Relaxed structures from a DFT study of Co (P63/mmc); under a constant hydrostatic pressure of 8 GPa, in tension along [0001]

They can include metastable forms, forms that only their symmetry keeps from distorting, and reference structures, such as a clean host or a free molecule. Many lattices were held, and may come from another functional.

The crystal (Co, net moment 3.1 μB), relaxed in PBEsol with its tensile strain held at 1% and its other strains free, under a hydrostatic pressure of 8 GPa:
{"group": "P6_3/mmc", "cell": {"a": 2.428, "c": 3.968}, "sites": [["Co", "2c", "1/3", "2/3", 0.25]]}

The crystal (Co, net moment 3.1 μB), relaxed in PBEsol with its tensile strain held at 2.5% and its other strains free, under a hydrostatic pressure of 8 GPa:
{"group": "P6_3/mmc", "cell": {"a": 2.42, "c": 4.027}, "sites": [["Co", "2c", "1/3", "2/3", 0.25]]}

The crystal (Co, net moment 3.2 μB), relaxed in PBEsol with its tensile strain held at 5% and its other strains free, under a hydrostatic pressure of 8 GPa:
{"group": "P6_3/mmc", "cell": {"a": 2.409, "c": 4.125}, "sites": [["Co", "2c", "1/3", "2/3", 0.25]]}

The crystal (Co, net moment 3.2 μB), relaxed in PBEsol with its tensile strain held at 7.5% and its other strains free, under a hydrostatic pressure of 8 GPa:
{"group": "P6_3/mmc", "cell": {"a": 2.4, "c": 4.223}, "sites": [["Co", "2c", "1/3", "2/3", 0.25]]}

The crystal (Co, net moment 3.2 μB), relaxed in PBEsol with its tensile strain held at 10% and its other strains free, under a hydrostatic pressure of 8 GPa:
{"group": "P6_3/mmc", "cell": {"a": 2.391, "c": 4.322}, "sites": [["Co", "2c", "1/3", "2/3", 0.25]]}

The crystal (Co, net moment 3.3 μB), relaxed in PBEsol with its tensile strain held at 12.5% and its other strains free, under a hydrostatic pressure of 8 GPa:
{"group": "P6_3/mmc", "cell": {"a": 2.384, "c": 4.42}, "sites": [["Co", "2c", "1/3", "2/3", 0.25]]}

The crystal (Co, net moment 3.3 μB), relaxed in PBEsol with its tensile strain held at 15% and its other strains free, under a hydrostatic pressure of 8 GPa:
{"group": "P6_3/mmc", "cell": {"a": 2.377, "c": 4.518}, "sites": [["Co", "2c", "1/3", "2/3", 0.25]]}

The crystal (Co, net moment 3.4 μB), relaxed in PBEsol with its tensile strain held at 17.5% and its other strains free, under a hydrostatic pressure of 8 GPa:
{"group": "P6_3/mmc", "cell": {"a": 2.371, "c": 4.616}, "sites": [["Co", "2c", "1/3", "2/3", 0.25]]}

The crystal (Co, net moment 3.4 μB), relaxed in PBEsol with its tensile strain held at 20% and its other strains free, under a hydrostatic pressure of 8 GPa:
{"group": "P6_3/mmc", "cell": {"a": 2.364, "c": 4.715}, "sites": [["Co", "2c", "1/3", "2/3", 0.25]]}

The crystal (Co, net moment 3.4 μB), relaxed in PBEsol with its tensile strain held at 22.5% and its other strains free, under a hydrostatic pressure of 8 GPa:
{"group": "P6_3/mmc", "cell": {"a": 2.358, "c": 4.813}, "sites": [["Co", "2c", "1/3", "2/3", 0.25]]}

The crystal (Co, net moment 3.4 μB), relaxed in PBEsol with its tensile strain held at 25% and its other strains free, under a hydrostatic pressure of 8 GPa:
{"group": "P6_3/mmc", "cell": {"a": 2.352, "c": 4.911}, "sites": [["Co", "2c", "1/3", "2/3", 0.25]]}

The crystal (Co, net moment 3.5 μB), relaxed in PBEsol with its tensile strain held at 30% and its other strains free, under a hydrostatic pressure of 8 GPa:
{"group": "P6_3/mmc", "cell": {"a": 2.343, "c": 5.107}, "sites": [["Co", "2c", "1/3", "2/3", 0.25]]}

The crystal (Co, net moment 3.5 μB), relaxed in PBEsol with its tensile strain held at 32.5% and its other strains free, under a hydrostatic pressure of 8 GPa:
{"group": "P6_3/mmc", "cell": {"a": 2.339, "c": 5.206}, "sites": [["Co", "2c", "1/3", "2/3", 0.25]]}

The crystal (Co, net moment 3.5 μB), relaxed in PBEsol with its tensile strain held at 35% and its other strains free, under a hydrostatic pressure of 8 GPa:
{"group": "P6_3/mmc", "cell": {"a": 2.336, "c": 5.304}, "sites": [["Co", "2c", "1/3", "2/3", 0.25]]}

The crystal (Co, net moment 3.5 μB), relaxed in PBEsol with its tensile strain held at 37.5% and its other strains free, under a hydrostatic pressure of 8 GPa:
{"group": "P6_3/mmc", "cell": {"a": 2.333, "c": 5.402}, "sites": [["Co", "2c", "1/3", "2/3", 0.25]]}

The crystal (Co, net moment 3.5 μB), relaxed in PBEsol with its tensile strain held at 27.5% and its other strains free, under a hydrostatic pressure of 8 GPa:
{"group": "P6_3/mmc", "cell": {"a": 2.348, "c": 5.009}, "sites": [["Co", "2c", "1/3", "2/3", 0.25]]}

The crystal (Co, net moment 3.5 μB), relaxed in r2SCAN with its tensile strain held at 1% and its other strains free, under a hydrostatic pressure of 8 GPa:
{"group": "P6_3/mmc", "cell": {"a": 2.438, "c": 4.008}, "sites": [["Co", "2c", "1/3", "2/3", 0.25]]}

The crystal (Co, net moment 3.5 μB), relaxed in r2SCAN with its tensile strain held at 2.5% and its other strains free, under a hydrostatic pressure of 8 GPa:
{"group": "P6_3/mmc", "cell": {"a": 2.431, "c": 4.068}, "sites": [["Co", "2c", "1/3", "2/3", 0.25]]}

The crystal (Co, net moment 3.5 μB), relaxed in r2SCAN with its tensile strain held at 5% and its other strains free, under a hydrostatic pressure of 8 GPa:
{"group": "P6_3/mmc", "cell": {"a": 2.42, "c": 4.167}, "sites": [["Co", "2c", "1/3", "2/3", 0.25]]}

The crystal (Co, net moment 3.6 μB), relaxed in r2SCAN with its tensile strain held at 7.5% and its other strains free, under a hydrostatic pressure of 8 GPa:
{"group": "P6_3/mmc", "cell": {"a": 2.411, "c": 4.266}, "sites": [["Co", "2c", "1/3", "2/3", 0.25]]}

The crystal (Co, net moment 3.6 μB), relaxed in r2SCAN with its tensile strain held at 10% and its other strains free, under a hydrostatic pressure of 8 GPa:
{"group": "P6_3/mmc", "cell": {"a": 2.403, "c": 4.365}, "sites": [["Co", "2c", "1/3", "2/3", 0.25]]}

The crystal (Co, net moment 3.7 μB), relaxed in r2SCAN with its tensile strain held at 12.5% and its other strains free, under a hydrostatic pressure of 8 GPa:
{"group": "P6_3/mmc", "cell": {"a": 2.396, "c": 4.465}, "sites": [["Co", "2c", "1/3", "2/3", 0.25]]}

The crystal (Co, net moment 3.7 μB), relaxed in r2SCAN with its tensile strain held at 15% and its other strains free, under a hydrostatic pressure of 8 GPa:
{"group": "P6_3/mmc", "cell": {"a": 2.39, "c": 4.564}, "sites": [["Co", "2c", "1/3", "2/3", 0.25]]}

The crystal (Co, net moment 3.8 μB), relaxed in r2SCAN with its tensile strain held at 17.5% and its other strains free, under a hydrostatic pressure of 8 GPa:
{"group": "P6_3/mmc", "cell": {"a": 2.384, "c": 4.663}, "sites": [["Co", "2c", "1/3", "2/3", 0.25]]}

The crystal (Co, net moment 3.8 μB), relaxed in r2SCAN with its tensile strain held at 20% and its other strains free, under a hydrostatic pressure of 8 GPa:
{"group": "P6_3/mmc", "cell": {"a": 2.38, "c": 4.762}, "sites": [["Co", "2c", "1/3", "2/3", 0.25]]}

The crystal (Co, net moment 3.8 μB), relaxed in r2SCAN with its tensile strain held at 22.5% and its other strains free, under a hydrostatic pressure of 8 GPa:
{"group": "P6_3/mmc", "cell": {"a": 2.376, "c": 4.861}, "sites": [["Co", "2c", "1/3", "2/3", 0.25]]}

The crystal (Co, net moment 3.8 μB), relaxed in r2SCAN with its tensile strain held at 25% and its other strains free, under a hydrostatic pressure of 8 GPa:
{"group": "P6_3/mmc", "cell": {"a": 2.372, "c": 4.961}, "sites": [["Co", "2c", "1/3", "2/3", 0.25]]}

The crystal (Co, net moment 3.8 μB), relaxed in r2SCAN with its tensile strain held at 27.5% and its other strains free, under a hydrostatic pressure of 8 GPa:
{"group": "P6_3/mmc", "cell": {"a": 2.369, "c": 5.06}, "sites": [["Co", "2c", "1/3", "2/3", 0.25]]}

The crystal (Co, net moment 3.8 μB), relaxed in r2SCAN with its tensile strain held at 30% and its other strains free, under a hydrostatic pressure of 8 GPa:
{"group": "P6_3/mmc", "cell": {"a": 2.366, "c": 5.159}, "sites": [["Co", "2c", "1/3", "2/3", 0.25]]}

The crystal (Co, net moment 3.8 μB), relaxed in r2SCAN with its tensile strain held at 35% and its other strains free, under a hydrostatic pressure of 8 GPa:
{"group": "P6_3/mmc", "cell": {"a": 2.36, "c": 5.357}, "sites": [["Co", "2c", "1/3", "2/3", 0.25]]}

The crystal (Co, net moment 3.8 μB), relaxed in r2SCAN with its tensile strain held at 37.5% and its other strains free, under a hydrostatic pressure of 8 GPa:
{"group": "P6_3/mmc", "cell": {"a": 2.358, "c": 5.457}, "sites": [["Co", "2c", "1/3", "2/3", 0.25]]}

The crystal (Co, net moment 3.8 μB), relaxed in r2SCAN with its tensile strain held at 40% and its other strains free, under a hydrostatic pressure of 8 GPa:
{"group": "P6_3/mmc", "cell": {"a": 2.355, "c": 5.556}, "sites": [["Co", "2c", "1/3", "2/3", 0.25]]}

The crystal (Co, net moment 3.8 μB), relaxed in r2SCAN with its tensile strain held at 32.5% and its other strains free, under a hydrostatic pressure of 8 GPa:
{"group": "P6_3/mmc", "cell": {"a": 2.363, "c": 5.258}, "sites": [["Co", "2c", "1/3", "2/3", 0.25]]}

The crystal (Co, net moment 3.2 μB), relaxed in RPBE with its tensile strain held at 1% and its other strains free, under a hydrostatic pressure of 8 GPa:
{"group": "P6_3/mmc", "cell": {"a": 2.48, "c": 4.059}, "sites": [["Co", "2c", "1/3", "2/3", 0.25]]}

The crystal (Co, net moment 3.3 μB), relaxed in RPBE with its tensile strain held at 2.5% and its other strains free, under a hydrostatic pressure of 8 GPa:
{"group": "P6_3/mmc", "cell": {"a": 2.473, "c": 4.119}, "sites": [["Co", "2c", "1/3", "2/3", 0.25]]}

The crystal (Co, net moment 3.3 μB), relaxed in RPBE with its tensile strain held at 5% and its other strains free, under a hydrostatic pressure of 8 GPa:
{"group": "P6_3/mmc", "cell": {"a": 2.461, "c": 4.22}, "sites": [["Co", "2c", "1/3", "2/3", 0.25]]}

The crystal (Co, net moment 3.4 μB), relaxed in RPBE with its tensile strain held at 7.5% and its other strains free, under a hydrostatic pressure of 8 GPa:
{"group": "P6_3/mmc", "cell": {"a": 2.452, "c": 4.32}, "sites": [["Co", "2c", "1/3", "2/3", 0.25]]}

The crystal (Co, net moment 3.4 μB), relaxed in RPBE with its tensile strain held at 10% and its other strains free, under a hydrostatic pressure of 8 GPa:
{"group": "P6_3/mmc", "cell": {"a": 2.444, "c": 4.421}, "sites": [["Co", "2c", "1/3", "2/3", 0.25]]}

The crystal (Co, net moment 3.4 μB), relaxed in RPBE with its tensile strain held at 12.5% and its other strains free, under a hydrostatic pressure of 8 GPa:
{"group": "P6_3/mmc", "cell": {"a": 2.437, "c": 4.521}, "sites": [["Co", "2c", "1/3", "2/3", 0.25]]}

The crystal (Co, net moment 3.5 μB), relaxed in RPBE with its tensile strain held at 15% and its other strains free, under a hydrostatic pressure of 8 GPa:
{"group": "P6_3/mmc", "cell": {"a": 2.43, "c": 4.622}, "sites": [["Co", "2c", "1/3", "2/3", 0.25]]}

The crystal (Co, net moment 3.5 μB), relaxed in RPBE with its tensile strain held at 17.5% and its other strains free, under a hydrostatic pressure of 8 GPa:
{"group": "P6_3/mmc", "cell": {"a": 2.424, "c": 4.722}, "sites": [["Co", "2c", "1/3", "2/3", 0.25]]}

The crystal (Co, net moment 3.5 μB), relaxed in RPBE with its tensile strain held at 20% and its other strains free, under a hydrostatic pressure of 8 GPa:
{"group": "P6_3/mmc", "cell": {"a": 2.417, "c": 4.823}, "sites": [["Co", "2c", "1/3", "2/3", 0.25]]}

The crystal (Co, net moment 3.5 μB), relaxed in RPBE with its tensile strain held at 22.5% and its other strains free, under a hydrostatic pressure of 8 GPa:
{"group": "P6_3/mmc", "cell": {"a": 2.412, "c": 4.923}, "sites": [["Co", "2c", "1/3", "2/3", 0.25]]}

The crystal (Co, net moment 3.5 μB), relaxed in RPBE with its tensile strain held at 25% and its other strains free, under a hydrostatic pressure of 8 GPa:
{"group": "P6_3/mmc", "cell": {"a": 2.406, "c": 5.024}, "sites": [["Co", "2c", "1/3", "2/3", 0.25]]}

The crystal (Co, net moment 3.6 μB), relaxed in RPBE with its tensile strain held at 27.5% and its other strains free, under a hydrostatic pressure of 8 GPa:
{"group": "P6_3/mmc", "cell": {"a": 2.401, "c": 5.124}, "sites": [["Co", "2c", "1/3", "2/3", 0.25]]}

The crystal (Co, net moment 3.6 μB), relaxed in RPBE with its tensile strain held at 32.5% and its other strains free, under a hydrostatic pressure of 8 GPa:
{"group": "P6_3/mmc", "cell": {"a": 2.394, "c": 5.325}, "sites": [["Co", "2c", "1/3", "2/3", 0.25]]}

The crystal (Co, net moment 3.6 μB), relaxed in RPBE with its tensile strain held at 35% and its other strains free, under a hydrostatic pressure of 8 GPa:
{"group": "P6_3/mmc", "cell": {"a": 2.39, "c": 5.426}, "sites": [["Co", "2c", "1/3", "2/3", 0.25]]}

The crystal (Co, net moment 3.6 μB), relaxed in RPBE with its tensile strain held at 37.5% and its other strains free, under a hydrostatic pressure of 8 GPa:
{"group": "P6_3/mmc", "cell": {"a": 2.388, "c": 5.526}, "sites": [["Co", "2c", "1/3", "2/3", 0.25]]}

The crystal (Co, net moment 3.6 μB), relaxed in RPBE with its tensile strain held at 30% and its other strains free, under a hydrostatic pressure of 8 GPa:
{"group": "P6_3/mmc", "cell": {"a": 2.397, "c": 5.225}, "sites": [["Co", "2c", "1/3", "2/3", 0.25]]}
